DFT results

- ZnInGaO4 (R3m, #160), Sr atom occupying a Zn lattice site, direction-averaged, ordered cell, neutral charge state: HSE06 (partly with r2SCAN force constants) + T-matrix and Boltzmann transport (remark: the same calculation in r2SCAN missed its lab check; the real, disordered material conducts heat much less well) κph (T = 300 K, n_def = 1 × 10¹⁷ cm⁻³) 24.6 W m⁻¹ K⁻¹, lattice thermal conductivity at room temperature for a defect concentration of 1 × 10¹⁸ cm⁻³ 24.4 W m⁻¹ K⁻¹, κL at room temperature with 1 × 10¹⁹ defects/cm³ 22.7 W m⁻¹ K⁻¹, kph (300 K, defect conc. 1e20 cm⁻³) 16.8 W m⁻¹ K⁻¹, lattice thermal conductivity κL (300 K, 1e21 defects/cm³) 8.78 W m⁻¹ K⁻¹
- InP, Au in an interstitial position, +1 charge state, excluding phonon scattering by free carriers: r2SCAN + T-matrix and Boltzmann transport (remark: this method missed its lab check on dopants that give free carriers; the defect's scattering is probably a little low; rough, as it's largely extrapolated to long waves) lattice thermal conductivity κL (300 K, 1e21 defects/cm³) 5.64 W m⁻¹ K⁻¹
- GaN, As in an interstitial position, charge state +3, free-carrier scattering neglected, defect concentration 1 × 10²⁰ cm⁻³, directionally averaged: HSE06 (partly with r2SCAN force constants) + T-matrix and Boltzmann transport (remark: the same calculation in r2SCAN missed its lab check on dopants that give free carriers; the defect's scattering is probably a little low) phonon thermal conductivity kph at room temperature for a Casimir length of 20 nm 12.9 W m⁻¹ K⁻¹, phonon thermal conductivity kph at room temperature for a Casimir length of 100 nm 23.3 W m⁻¹ K⁻¹, phonon thermal conductivity kph at room temperature for a Casimir length of 1000 nm 40.7 W m⁻¹ K⁻¹
- MgO (Fm-3m), Hf on Mg's site, charge +1, 1 unpaired electron, no free-carrier scattering, 1e20 defects/cm³: r2SCAN + T-matrix and Boltzmann transport (remark: this method missed its lab check on dopants that give free carriers; the defect's scattering is probably a little low; leaves out scattering by the defect's spin or reorientation) κ_lat at room temperature with the defect modeled as a pure force-constant perturbation 39.6 W m⁻¹ K⁻¹
- α-Al2O3, Bi atom occupying an Al lattice site, charge state +2, free-carrier scattering neglected, defect concentration 1 × 10²⁰ cm⁻³, directionally averaged: r2SCAN + T-matrix and Boltzmann transport (remark: this method missed its lab check on dopants that give free carriers; may not be converged in the phonon mesh) LTC at room temperature with the defect modelled solely by its mass difference ΔM 27.4 W m⁻¹ K⁻¹
- B3 AlP, Ni in an interstitial position, N_defect = 1E+20 cm-3, zero defect charge: HSE06 (partly with r2SCAN force constants) + T-matrix and Boltzmann transport (remark: the same calculation in r2SCAN missed its lab check; rough, as an atom is too loosely held to be harmonic) phonon thermal conductivity kph at room temperature for a Casimir length of 20 nm 12.3 W m⁻¹ K⁻¹, phonon thermal conductivity kph at room temperature for a Casimir length of 100 nm 27.1 W m⁻¹ K⁻¹, phonon thermal conductivity kph at room temperature for a Casimir length of 1000 nm 47.7 W m⁻¹ K⁻¹
- 4H-SiC (P63mc), interstitial Cl, 4H polytype, charge +1, no free-carrier scattering, 1e20 defects/cm³, averaged over directions: r2SCAN + T-matrix and Boltzmann transport (remark: this method missed its lab check on dopants that give free carriers; the defect's scattering is probably a little low) phonon thermal conductivity kph at room temperature for a Casimir length of 20 nm 25.0 W m⁻¹ K⁻¹, phonon thermal conductivity kph at room temperature for a Casimir length of 100 nm 53.4 W m⁻¹ K⁻¹, phonon thermal conductivity kph at room temperature for a Casimir length of 1000 nm 98.4 W m⁻¹ K⁻¹
- beta-Ga2O3 (C2/m), Nb on Ga's site, octahedral Ga site, charge +1, 1 unpaired electron, no free-carrier scattering, 1e20 defects/cm³, axes b < c < a: HSE06 (partly with r2SCAN force constants) + T-matrix and Boltzmann transport (remark: the same calculation in r2SCAN missed its lab check on dopants that give free carriers; the defect's scattering is probably a little low; leaves out scattering by the defect's spin or reorientation) lattice thermal conductivity along the a axis at room temperature 11.6 W m⁻¹ K⁻¹, κL along b at room temperature 18.3 W m⁻¹ K⁻¹, κph (⊥ ab, T = 300 K) 15.5 W m⁻¹ K⁻¹
- Si, substitutional Ni, -1 charge state with 1 unpaired e⁻, excluding scattering by free carriers: HSE06 (partly with r2SCAN force constants) + T-matrix and Boltzmann transport (remark: the same calculation in r2SCAN missed its lab check on dopants that give free carriers; leaves out scattering by the defect's spin or reorientation; rough, as it's largely extrapolated to long waves; rough, as its electronic state depends on the k-points) lattice thermal conductivity κL (300 K, 1e21 defects/cm³) 7.77 W m⁻¹ K⁻¹
- zinc-blende BP, H atom occupying a P lattice site, 1×10²⁰ defects per cm³ in the -1 charge state, 1 unpaired spin each, H displaced from the lattice site, without phonon-carrier scattering: HSE06 (partly with r2SCAN force constants) + T-matrix and Boltzmann transport (remark: the same calculation in r2SCAN missed its lab check on dopants that give free carriers; leaves out scattering by the defect's spin or reorientation; from a small supercell, whose images affect the defect strongly) phonon thermal conductivity kph at room temperature for a Casimir length of 20 nm 25.3 W m⁻¹ K⁻¹, phonon thermal conductivity kph at room temperature for a Casimir length of 100 nm 52.1 W m⁻¹ K⁻¹, phonon thermal conductivity kph at room temperature for a Casimir length of 1000 nm 90.3 W m⁻¹ K⁻¹
- cubic BAs (F-43m, #216), Ti in an interstitial position, defect charge +1, spin moment 3 μB, concentration 1·10²⁰ cm⁻³, neglecting scattering by free electrons and holes: PBEsol (partly with r2SCAN force constants) + T-matrix and Boltzmann transport (remark: the same calculation in r2SCAN missed its lab check on dopants that give free carriers; leaves out scattering by the defect's spin or reorientation) phonon thermal conductivity kph at room temperature for a Casimir length of 20 nm 15.2 W m⁻¹ K⁻¹, phonon thermal conductivity kph at room temperature for a Casimir length of 100 nm 34.4 W m⁻¹ K⁻¹, phonon thermal conductivity kph at room temperature for a Casimir length of 1000 nm 67.3 W m⁻¹ K⁻¹
- c-In2O3, Na atom occupying an In lattice site, In(C2) site, q = -2, without phonon-carrier scattering, n_def = 1e20 cm⁻³: r2SCAN + T-matrix and Boltzmann transport (remark: this method missed its lab check on dopants that give free carriers; the defect's scattering is probably a little low; the change in the bonds probably reaches beyond the atoms calculated) phonon thermal conductivity kph at room temperature for a Casimir length of 20 nm 3.52 W m⁻¹ K⁻¹, phonon thermal conductivity kph at room temperature for a Casimir length of 100 nm 5.82 W m⁻¹ K⁻¹, phonon thermal conductivity kph at room temperature for a Casimir length of 1000 nm 9.75 W m⁻¹ K⁻¹
- ZnTe, Si atom occupying a Te lattice site, q = -2, defect density 1×10²⁰ cm⁻³, without phonon-carrier scattering: r2SCAN + T-matrix and Boltzmann transport (remark: this method missed its lab check on dopants that give free carriers; the defect's scattering is probably a little low; the change in the bonds probably reaches beyond the atoms calculated) phonon thermal conductivity kph at room temperature for a Casimir length of 20 nm 2.53 W m⁻¹ K⁻¹, phonon thermal conductivity kph at room temperature for a Casimir length of 100 nm 5.05 W m⁻¹ K⁻¹, phonon thermal conductivity kph at room temperature for a Casimir length of 1000 nm 9.88 W m⁻¹ K⁻¹
- β-Si3N4 (P6_3/m, #176), P atom occupying a Si lattice site, orientationally averaged, -3 charge state, P displaced on relaxation into an interstitial–vacancy-like pair, without phonon–carrier scattering: r2SCAN + T-matrix and Boltzmann transport (remark: this method missed its lab check on dopants that give free carriers; the defect's scattering is probably a little low; may not be converged in the phonon mesh; this method makes the pure crystal's conductivity far too high) κph (T = 300 K, n_def = 1 × 10¹⁷ cm⁻³) 204 W m⁻¹ K⁻¹, lattice thermal conductivity at room temperature for a defect concentration of 1 × 10¹⁸ cm⁻³ 199 W m⁻¹ K⁻¹, κL at room temperature with 1 × 10¹⁹ defects/cm³ 162 W m⁻¹ K⁻¹, kph (300 K, defect conc. 1e20 cm⁻³) 84.2 W m⁻¹ K⁻¹, lattice thermal conductivity κL (300 K, 1e21 defects/cm³) 34.2 W m⁻¹ K⁻¹
- AlN, As in an interstitial position, 1 × 10²⁰ cm⁻³ neutral defects, each with 1 unpaired spin: HSE06 (partly with r2SCAN force constants) + T-matrix and Boltzmann transport (remark: the same calculation in r2SCAN missed its lab check; leaves out scattering by the defect's spin or reorientation) in-plane (⊥ c) lattice thermal conductivity at room temperature 98.9 W m⁻¹ K⁻¹, c-axis lattice thermal conductivity κL at room temperature 103 W m⁻¹ K⁻¹
- rutile SnO2 (P42/mnm), Mn on Sn's site, neutral, 3 unpaired electrons, averaged over directions: PBEsol (partly with r2SCAN force constants) + T-matrix and Boltzmann transport (remark: the same calculation in r2SCAN missed its lab check; leaves out scattering by the defect's spin or reorientation) κph (T = 300 K, n_def = 1 × 10¹⁷ cm⁻³) 38.4 W m⁻¹ K⁻¹, lattice thermal conductivity at room temperature for a defect concentration of 1 × 10¹⁸ cm⁻³ 38.3 W m⁻¹ K⁻¹, κL at room temperature with 1 × 10¹⁹ defects/cm³ 37.7 W m⁻¹ K⁻¹, kph (300 K, defect conc. 1e20 cm⁻³) 33.2 W m⁻¹ K⁻¹, lattice thermal conductivity κL (300 K, 1e21 defects/cm³) 20.2 W m⁻¹ K⁻¹
- ZnSe, Sb atom occupying a Zn lattice site, q = +1, defect density 1×10²⁰ cm⁻³, without phonon-carrier scattering: HSE06 (partly with r2SCAN force constants) + T-matrix and Boltzmann transport (remark: the same calculation in r2SCAN missed its lab check on dopants that give free carriers; the defect's scattering is probably a little low; from a small supercell, whose images affect the defect strongly) κ_lat at room temperature with the defect modeled as a pure force-constant perturbation 9.15 W m⁻¹ K⁻¹
- ZnO, N in an interstitial position, q = +1, S = 2/2, n_def = 1×10²⁰ cm⁻³, without phonon–carrier scattering, orientational average: PBEsol (partly with r2SCAN force constants) + T-matrix and Boltzmann transport (remark: the same calculation in r2SCAN missed its lab check on dopants that give free carriers; the defect's scattering is probably a little low; leaves out scattering by the defect's spin or reorientation; from a small supercell, whose images affect the defect strongly) phonon thermal conductivity kph at room temperature for a Casimir length of 20 nm 8.77 W m⁻¹ K⁻¹, phonon thermal conductivity kph at room temperature for a Casimir length of 100 nm 16.0 W m⁻¹ K⁻¹, phonon thermal conductivity kph at room temperature for a Casimir length of 1000 nm 25.7 W m⁻¹ K⁻¹
- diamond-cubic Ge (Fd-3m), Sr on Ge's site, charge -2, Sr relaxed off the site, like an interstitial beside a vacancy, no free-carrier scattering, 1e20 defects/cm³: r2SCAN + T-matrix and Boltzmann transport (remark: this method missed its lab check on dopants that give free carriers; rough, as an atom is too loosely held to be harmonic) LTC at room temperature with the defect modelled solely by its mass difference ΔM 59.4 W m⁻¹ K⁻¹, κ_lat at room temperature with the defect modeled as a pure force-constant perturbation 21.0 W m⁻¹ K⁻¹
- AlAs, Ta atom occupying an Al lattice site, q = +2, defect density 1×10²⁰ cm⁻³, without phonon-carrier scattering: PBEsol (partly with r2SCAN force constants) + T-matrix and Boltzmann transport (remark: the same calculation in r2SCAN missed its lab check on dopants that give free carriers; from a small supercell, whose images affect the defect strongly) LTC at room temperature with the defect modelled solely by its mass difference ΔM 27.6 W m⁻¹ K⁻¹
- AlSb, O atom occupying a Sb lattice site, 1E20 defects/cm3 of charge +1, O relaxes away from the ideal site, phonon scattering by carriers not included: PBEsol (partly with r2SCAN force constants) + T-matrix and Boltzmann transport (remark: the same calculation in r2SCAN missed its lab check on dopants that give free carriers; the defect's scattering is probably a little low) phonon thermal conductivity kph at room temperature for a Casimir length of 20 nm 2.74 W m⁻¹ K⁻¹, phonon thermal conductivity kph at room temperature for a Casimir length of 100 nm 4.24 W m⁻¹ K⁻¹, phonon thermal conductivity kph at room temperature for a Casimir length of 1000 nm 6.42 W m⁻¹ K⁻¹
- InN, Fe in an interstitial position, q = +2, S = 4/2, without phonon–carrier scattering, orientational average: HSE06 (partly with r2SCAN force constants) + T-matrix and Boltzmann transport (remark: the same calculation in r2SCAN missed its lab check on dopants that give free carriers; the defect's scattering is probably a little low; leaves out scattering by the defect's spin or reorientation) κph (T = 300 K, n_def = 1 × 10¹⁷ cm⁻³) 132 W m⁻¹ K⁻¹, lattice thermal conductivity at room temperature for a defect concentration of 1 × 10¹⁸ cm⁻³ 128 W m⁻¹ K⁻¹, κL at room temperature with 1 × 10¹⁹ defects/cm³ 104 W m⁻¹ K⁻¹, kph (300 K, defect conc. 1e20 cm⁻³) 55.6 W m⁻¹ K⁻¹, lattice thermal conductivity κL (300 K, 1e21 defects/cm³) 22.7 W m⁻¹ K⁻¹
- zinc-blende GaSb (F-43m), Sn on Sb's site, charge -1, no free-carrier scattering, 1e20 defects/cm³: r2SCAN + T-matrix and Boltzmann transport (remark: this method missed its lab check on dopants that give free carriers; the defect's scattering is probably a little low) κ_lat at room temperature with the defect modeled as a pure force-constant perturbation 32.5 W m⁻¹ K⁻¹